Simulation summary

DFT-PBEsol run on GaAlNP (space group Pmc21) finished: a-axis lattice constant = 3.506 angstrom, lattice parameter b = 6.038 angstrom, unit cell dimension c = 5.686 angstrom, density = 3.909 g cm⁻³, mean nearest-neighbour distance = 2.042 angstrom, smallest first-neighbour distance of aluminum = 1.901 angstrom
DFT-PBEsol run on 4H-SiC, ε_biax = +2% in the (11-20) plane finished: a-axis lattice constant = 3.121 angstrom, unit cell dimension c = 10.28 angstrom, density = 3.110 g cm⁻³, mean nearest-neighbour distance = 1.898 angstrom, smallest first-neighbour distance of silicon = 1.897 angstrom, longest Si–neighbour distance in the first coordination sphere = 1.928 angstrom [experiment: unstrained SiC (4-layer polytype, P63mc): density 3.21 g/cm³ (ceramic, sintered, mixed 4H/6H, powder with 0.6 wt% O); unstrained SiC (4H, P63mc): a = 3.07 Å (300 K)]
PBE+D3(BJ) run on BiSbSeTe2 (space group R3m, No. 160), ε_biax = +0.75% in the (0001) plane finished: a-axis lattice constant = 4.274 angstrom, unit cell dimension c = 29.27 angstrom, density = 7.152 g cm⁻³, mean nearest-neighbour distance = 3.024 angstrom, smallest first-neighbour distance of bismuth = 3.051 angstrom, longest Bi–neighbour distance in the first coordination sphere = 3.075 angstrom
DFT-PBEsol run on Sn3In5Au3Sb (space group Amm2, No. 38), ε_biax = +1.5% in the (001) plane finished: a-axis lattice constant = 4.709 angstrom, lattice parameter b = 9.912 angstrom, unit cell dimension c = 13.28 angstrom, density = 8.802 g cm⁻³, mean nearest-neighbour distance = 2.865 angstrom, smallest first-neighbour distance of antimony = 3.047 angstrom
DFT-PBEsol run on Cd2WMoO8 (space group P2), +2.4% uniaxial strain along [001] finished: a-axis lattice constant = 4.980 angstrom, lattice parameter b = 5.836 angstrom, unit cell dimension c = 5.164 angstrom, density = 7.002 g cm⁻³, mean nearest-neighbour distance = 1.900 angstrom, smallest first-neighbour distance of molybdenum = 1.770 angstrom
DFT-PBE run on CdZnTe2 (space group P3m1), -1% uniaxial strain along [11-20] finished: a-axis lattice constant = 4.512 angstrom, unit cell dimension c = 7.470 angstrom, density = 5.498 g cm⁻³, mean nearest-neighbour distance = 2.725 angstrom, smallest first-neighbour distance of tellurium = 2.680 angstrom, longest Te–neighbour distance in the first coordination sphere = 2.854 angstrom
DFT-PBE run on GaIn2P3 (space group Imm2, No. 44) finished: a-axis lattice constant = 4.099 angstrom, lattice parameter b = 12.31 angstrom, unit cell dimension c = 5.817 angstrom, density = 4.439 g cm⁻³, mean nearest-neighbour distance = 2.452 angstrom
DFT-PBE run on AsNbO4 (space group Pnna, No. 52) finished: a-axis lattice constant = 5.533 angstrom, lattice parameter b = 11.87 angstrom, unit cell dimension c = 5.094 angstrom, density = 4.604 g cm⁻³, mean nearest-neighbour distance = 1.840 angstrom
DFT-PBEsol run on WVN2 (space group Pmm2, No. 25), pressure: 2.5 GPa finished: a-axis lattice constant = 2.740 angstrom, lattice parameter b = 2.794 angstrom, unit cell dimension c = 4.814 angstrom, density = 11.84 g cm⁻³, mean nearest-neighbour distance = 2.101 angstrom, smallest first-neighbour distance of tungsten = 2.117 angstrom
DFT-PBEsol run on ordered Nb0.75Ta0.25O2 (space group C222, No. 21) finished: a-axis lattice constant = 5.672 angstrom, lattice parameter b = 8.730 angstrom, unit cell dimension c = 5.680 angstrom, density = 6.939 g cm⁻³, mean nearest-neighbour distance = 1.992 angstrom, smallest first-neighbour distance of oxygen = 1.959 angstrom
DFT-PBE run on Ruddlesden-Popper HfSr2O4 finished: a-axis lattice constant = 4.115 angstrom, unit cell dimension c = 12.83 angstrom, density = 6.388 g cm⁻³, mean nearest-neighbour distance = 2.173 angstrom, smallest first-neighbour distance of oxygen = 2.057 angstrom, longest O–neighbour distance in the first coordination sphere = 2.103 angstrom
DFT-PBE run on stannite SnCdCu2Se4 (space group I-42m, No. 121), ε_biax = +3% in the (001) plane finished: a-axis lattice constant = 6.086 angstrom, unit cell dimension c = 11.14 angstrom, density = 5.426 g cm⁻³, mean nearest-neighbour distance = 2.516 angstrom, smallest first-neighbour distance of copper = 2.462 angstrom, longest Cu–neighbour distance in the first coordination sphere = 2.462 angstrom [experiment: unstrained SnCdCu2Se4 (tetragonal, I-42m): a = 5.834 Å, density 5.75 g/cm³]